Computed values

Q: What does r2SCAN+rVV10 give for Ru₄S₃OCl₄ [P3m1, #156] (remark: doubtful)?
A: The isotropic shear modulus μ (Hill approximation) is 20.57 GPa, the Hill Young's modulus EH is 53.56 GPa, the elastic stiffness c11 is 139.9 GPa, the elastic stiffness c12 is 66.43 GPa, the elastic stiffness c13 is 16.67 GPa and the elastic stiffness c33 is 36.52 GPa.

Q: What does GGA-PBEsol give for YSc₃GaN₅ [R3m, #160]?
A: The isotropic shear modulus μ (Hill approximation) is 114.6 GPa, the Hill Young's modulus EH is 289.3 GPa, the elastic stiffness c11 is 382.1 GPa, the elastic stiffness c12 is 127.3 GPa and the elastic stiffness c13 is 99.72 GPa.

Task: estimate the GGA-PBEsol result for Zr₃Te₂Se [R32, #155].
Answer: isotropic shear modulus μ (Hill approximation) 66.71 GPa, Hill Young's modulus EH 166.9 GPa, highest Γ-point phonon frequency of the simulation cell 237.2 cm⁻¹, ZrTe–ZrSe mixing energy (P-6m2 endmembers as reference) 43.48 meV atom⁻¹, ν (Hill average) 0.251 and longitudinal wave velocity of the polycrystalline aggregate 5.128 km s⁻¹

Q: What does GGA-PBEsol give for Ga₄PAs₂Sb [P-42m, #111]?
A: The isotropic shear modulus μ (Hill approximation) is 40.69 GPa, the Hill Young's modulus EH is 101.6 GPa, the elastic stiffness c11 is 106.5 GPa, the elastic stiffness c12 is 47.82 GPa, the elastic stiffness c13 is 48.04 GPa and the elastic stiffness c33 is 106.0 GPa.

Q: What does PET-OMAD-S+D3(BJ) (machine-learned potential) give for Sc₂InAlN₄ [C2/m, #12]?
A: The isotropic shear modulus μ (Hill approximation) is 133.3 GPa, the Hill Young's modulus EH is 329.2 GPa, the ν (Hill average) is 0.235, the longitudinal wave velocity of the polycrystalline aggregate is 8.245 km s⁻¹, the polycrystalline transverse sound velocity is 4.854 km s⁻¹ and the Debye temperature ΘD from the average sound velocity is 730.1 K.

Task: estimate the SevenNet-l3i5 (machine-learned potential) result for MgBeSi₂As₄ [I-4, #82].
Answer: isotropic shear modulus μ (Hill approximation) 24.67 GPa, Hill Young's modulus EH 65.65 GPa, elastic stiffness c11 85.18 GPa, elastic stiffness c12 53.42 GPa, elastic stiffness c13 54.14 GPa and elastic stiffness c33 87.23 GPa

Q: What does GGA-PBEsol give for MgCd₅S₄Te₂ [P1, #1]?
A: The isotropic shear modulus μ (Hill approximation) is 16.04 GPa, the Hill Young's modulus EH is 43.65 GPa, the ν (Hill average) is 0.361, the longitudinal wave velocity of the polycrystalline aggregate is 3.862 km s⁻¹ and the polycrystalline transverse sound velocity is 1.802 km s⁻¹.

Q: What does PET-OMAD-S (machine-learned potential) give for Ti₂C [Fd-3m, #227]?
A: The isotropic shear modulus μ (Hill approximation) is 85.89 GPa, the Hill Young's modulus EH is 213.4 GPa, the elastic stiffness c11 is 200.3 GPa, the elastic stiffness c12 is 107.2 GPa, the elastic stiffness c44 is 129.3 GPa and the ν (Hill average) is 0.243.

Task: estimate the GGA-PBEsol result for WZ AlAs.
Answer: isotropic shear modulus μ (Hill approximation) 37.96 GPa, Hill Young's modulus EH 96.91 GPa, elastic stiffness c11 128.1 GPa, elastic stiffness c12 50.68 GPa, elastic stiffness c13 36.45 GPa and elastic stiffness c33 146.8 GPa
Experiment gives AlAs (F-43m) a shear modulus of 42.4 GPa and a Young's modulus of 116 GPa.

Q: What does PET-OMat-S (machine-learned potential) give for VMo₃N₄ [P-6m2, #187]?
A: The isotropic shear modulus μ (Hill approximation) is 220.7 GPa, the Hill Young's modulus EH is 546.9 GPa, the elastic stiffness c11 is 596.4 GPa, the elastic stiffness c12 is 204.7 GPa, the elastic stiffness c13 is 197.2 GPa and the elastic stiffness c33 is 770.8 GPa.

Q: What does HISS give for B₃AlN₃As [Cm, #8]?
A: The isotropic shear modulus μ (Hill approximation) is 197.1 GPa, the Hill Young's modulus EH is 470.1 GPa, the ν (Hill average) is 0.193, the empirically estimated Vickers hardness is 29.76 GPa, the longitudinal wave velocity of the polycrystalline aggregate is 11.04 km s⁻¹ and the polycrystalline transverse sound velocity is 6.810 km s⁻¹.

Q: What does GGA-PBEsol give for Mg₂AgSb [Fm-3m, #225]?
A: The isotropic shear modulus μ (Hill approximation) is 21.78 GPa, the Hill Young's modulus EH is 58.00 GPa, the elastic stiffness c11 is 91.57 GPa, the elastic stiffness c12 is 40.37 GPa, the elastic stiffness c44 is 19.54 GPa and the ν (Hill average) is 0.332.